Calculated properties

(001) facet of SnF4, reaction SnI* + F* + SiI4(g) → SnI2* + SiFI3(g) at a top Sn atom (originally bonded to 6 F), 1.65 nm² cell by ωB97M-V//r2SCAN+rVV10 (remark: not checked against measurements; a state may be metastable) -> reaction energy of ligand uptake 0.22 eV
bare (10-10)-oriented AlN surface, recoil ejection of Al from the surface, kick 25° from the outward normal at a random open azimuth to the Al atom, which has 3 Al-N bonds to the surface and lies 0.21 Å below the highest atom, 0.93 nm² cell at 0 K, one trajectory after a recoil of 15.51 eV by r2SCAN molecular dynamics -> F_restoring on Al at t = 55.62 fs 1.61 eV/Å, F_restoring on Al at t = 67.84 fs 1.20 eV/Å, F_restoring on Al at t = 83.01 fs 0.59 eV/Å
α-Ga2O3 (R-3c) doped with W on 3.12% of the Ga sites (1.3×10²¹ cm⁻³), periodic array of neutral dopants, at the undoped r2SCAN lattice, site symmetry 3, no spin-orbit coupling by LAK on r2SCAN geometries (remark: not checked against measurements; other states lie between the host-like edges) -> calculated eigenvalue gap between occupied and empty bands of the doped system on the k-mesh used 0.240 eV
La–Gd co-doped polar o-phase Hf0.5Zr0.5O2 (Pca2_1) with La on 6.25% and Gd on 6.25% of cation sites, compensated by vacancies on 3.12% of O sites, stress-free, one quasi-random Hf14Zr14La2Gd2O62 cell, single domain, axis 1 the long one and 3 along the polarization as counted from fluorite by DFT-PBEsol (remark: not checked against measurements) -> piezoelectric coefficient e33 -0.90 C/m2, piezoelectric coefficient e31 -0.48 C/m2, piezoelectric coefficient e32 -0.97 C/m2, piezoelectric coefficient e15 0.14 C/m2, piezoelectric coefficient e24 0.73 C/m2